According to r2SCAN+rVV10//rev-vdW-DF2, CN adsorbed on Rh(100) (remark: the same calculation in rev-vdW-DF2 missed its lab check) has a formation energy referenced to gas-phase CH₄, NH₃ and H₂ of 1.53 eV.